DFT results

Crystal, Symmetry, System, measured, Method, Remark, Result
KNaF2, R-3m, -, -, PBE+D3(BJ), -, computed band gap 6.13 eV
Ga3Al2P2Sb3, "Imm2, No. 44", -, -, DFT-PBEsol, -, density 4.587 g/cm³; mean distance to the nearest neighbour 2.456 Å; lattice constant a 4.135 Å; lattice constant b 20.67 Å; lattice constant c 5.848 Å; mean distance from the P site to its 4 nearest neighbours 2.403 Å
W3MoSe5Te3, "P3m1, No. 156", under +3% shear between [11-20] and [0001], -, rev-vdW-DF2, doubtful, mean electron effective mass 0.48 m_e
VBN2, "P-6m2, No. 187", -, -, rVV10, not the ground state, density of states at the Fermi level 0.513 states/eV per atom; mean Fermi velocity 2.783 10⁵ m/s; spin polarisation near the Fermi level 35.16 %
Hf2GeSiO8, Cmm2, -, -, DFT-PBE, -, mean electron effective mass 0.62 m_e
zinc-blende CdTe, F-43m, -, bulk modulus = 43.7 GPa, DFT (LDA), -, bulk modulus 49 GPa
Fe, "I4/mmm, No. 139", +2.4% strain applied along the [001] axis, "unstrained Fe (Im-3m): band gap = 0 eV (a metal, no gap)", DFT-r2SCAN, -, computed band gap 0.00 eV
Co3PdNi3, "R3, No. 146", -, -, LAK, -, density of states within about 0.2 eV of the Fermi level 0.836 states/eV per atom; spin polarisation near the Fermi level -71.82 %; largest spin moment on one atom 2.014 μB